Calculated properties

Mn2CoAl (F-43m), zinc on the manganese site (Zn_Mn) (next to 4 Co and 4 Mn), 1 out of 16
functional: r²SCAN
net μ_spin per cell: 59 μ_B
max. atomic spin moment ms: 3.600 μ_B

Mg2Cd2Se3Te (Cm), thallium on the cadmium site (Tl_Cd) (next to 4 Se), 1 out of 8
functional: r²SCAN+D3(BJ)
net μ_spin per cell: 1 μ_B
max. atomic spin moment ms: 0.191 μ_B